Calculated properties

* Ga<sub>3</sub>AlN<sub>4</sub> [#156], ε = +2% along [0001], all other strain components zero: DFT (PBE) strain energy 4.952 meV/atom, σ<sub>uniaxial</sub> (tensile > 0) 7.007 GPa
* Al<sub>4</sub>Se<sub>3</sub>S [#156], +0.5% strain applied along the [11-20] axis: PBE+D3(BJ) strain energy 0.152 meV/atom, σ<sub>uniaxial</sub> (tensile > 0) 0.434 GPa